{"formula": "reaction of [Zr(OH)4(H2O)2] with C4H6O6 in water to give [Zr(C4H3O6)(OH)(H2O)4] and H2O", "case": "ligand, in any protonation state: L-tartrate", "xc": "PBE0-D3(BJ)/SMD//B3LYP-D4 with 12 explicit outer waters", "remark": "not checked against measurements, and ωB97M-V/SMD's mean absolute error on binding constants is 1.8 log units", "log_10 K (25 °C)": 9.3}
{"formula": "reaction HI* → H* + I* on Al/Ni-terminated NiAl(110) precovered with 10.7 O per nm²", "case": "0.94 nm² cell", "xc": "harmonic transition-state theory on rev-vdW-DF2", "remark": "this method missed its lab check on clean surfaces' barriers; the surface itself rearranges; the saddle is mainly another motion than the bond's breaking", "log10 of the reverse rate coefficient in s⁻¹ per surface site at 300 °C, for unit coverages of the reacting species": 0.9}
{"formula": "wz-AlN:Be,Zr with 8.33% Be and 8.33% Zr as percentages of all cation sites", "case": "stress-free, one quasi-random Al40Be4Zr4N48 cell", "xc": "DFT (PBEsol)", "remark": "not checked against measurements", "lattice constant a [Å]": 3.143, "c-axis lattice parameter [Å]": 4.952}
{"formula": "the reaction Rh(CH2CHCH2)3(g) + 51/2 H2O2(g) → Rh(s) + 9 CO2(g) + 33 H2O(g)", "xc": "ωB97M-V with measured sublimation enthalpies", "remark": "this method missed its lab check", "reaction enthalpy ΔH at T = 298 K [eV]": -85.39}